At the hybrid DFT (HSE06) level, VGe2 [I4/mmm] shows an atomic volume of 14.3 Å³ per atom.